DFT results

SiTeI (C2/m) was studied in r²SCAN + spin-orbit coupling, where its valence spin splitting equals 0.00 meV, its valence spin splitting coefficient α equals 0.00 eV Å, its conduction spin splitting equals 0.00 meV and its conduction spin splitting coefficient α equals 0.00 eV Å. Ti2CuAl (P4/mmm) was studied in r2SCAN (remark: With all its spins parallel, the crystal lies 3.8 meV per spin above this order in r2SCAN, which is far more than in the model. So its spins don't follow the model, and none of these values can be relied on), where its mean spins with what they induce (Ti) equals 0.74 μB. SrLaB12 (P4/mmm) was studied in r2SCAN, where its absorption of a small sphere in water (400 to 700 nm) equals 6.4 μm²/μm³ and its absorption of a small sphere in water (700 to 1350 nm) equals 20 μm²/μm³. Within r2SCAN, CaAu3Sb2 (Immm) is found to have an interband ε2 (0.5 eV) of 41, an interband ε2 (0.75 eV) of 33, an interband ε2 (1 eV) of 33, an interband ε2 (1.25 eV) of 37, an interband ε2 (1.5 eV) of 40 and an interband ε2 (2 eV) of 27. Within r²SCAN+rVV10, K3Dy2HoS6 (C2/m) is found to have a mean Bader basin volume (K) of 20.5 Å³, a mean Bader basin volume (Dy) of 15.7 Å³, a mean Bader basin volume (Ho) of 15.3 Å³ and a mean Bader basin volume (S) of 32.5 Å³. Zr2V2C3 (C2/m) was studied in r2SCAN, where its permittivity at 633 nm (ε1) equals 3.0 and its permittivity at 633 nm (ε2) equals 19. Within r²SCAN+U+rVV10, Tl3CoBr6 (Cmc21) is found to have a field gradient Vzz (Co) of 1.33 ×10²¹ V/m², a field gradient's asymmetry (Co) of 0.16, a quadrupole coupling size (Co) of 13.5 MHz and a highest NQR line (Co) of 2.89 MHz. RbTiPo2 (C2/c) was studied in r²SCAN+rVV10, where its formation energy equals -0.78 eV per atom. Ta5Au (Cmmm) was studied in r2SCAN, where its width of hyperbolic range equals 0.00 eV and its mean interband ε2 from 800 to 2500 nm equals 50. La3Y5O12 (P1) was studied in r2SCAN, where its elastic constant (C11) equals 208 GPa, its elastic constant (C12) equals 96.3 GPa, its elastic constant (C13) equals 95.8 GPa, its elastic constant (C22) equals 207 GPa, its elastic constant (C23) equals 98.6 GPa and its elastic constant (C33) equals 212 GPa. Within r2SCAN, TaIrZn (Cmcm) is found to have a states at the Fermi level of 0.41 per eV per atom. Li4Y5Tl4 (I4/m) was studied in r2SCAN, where its plasma frequency equals 2.68 eV, its rms Fermi velocity equals 4.56 ×10⁵ m/s, its resistivity times mean free path equals 34.3 ×10⁻¹⁶ Ω m², its lowest plasma frequency equals 1.01 eV, its highest plasma frequency equals 4.41 eV and its resistivity times mean free path along best axis equals 13.2 ×10⁻¹⁶ Ω m². Pd2GaAl4 (R-3m) was studied in r2SCAN, where its electrons per atom (filled shells, Al 3p) equals 2.0 and its band centre from the Fermi level (filled shells, Al 3p) equals -3.42 eV. Within r2SCAN, Ca3Ni7Al2 (R-3m) is found to have a mean Bader basin volume (Ca) of 12.9 Å³, a mean Bader basin volume (Ni) of 18.0 Å³ and a mean Bader basin volume (Al) of 7.8 Å³. Ni2Ge3 (Pnma) was studied in r2SCAN, where its nearest neighbours (Ni–Ge) equals 2.36 Å. Within r2SCAN, Tl4AgF12 (I4/mmm) is found to have a nearest neighbours (Tl–F) of 2.18 Å and a nearest neighbours (Ag–F) of 2.59 Å.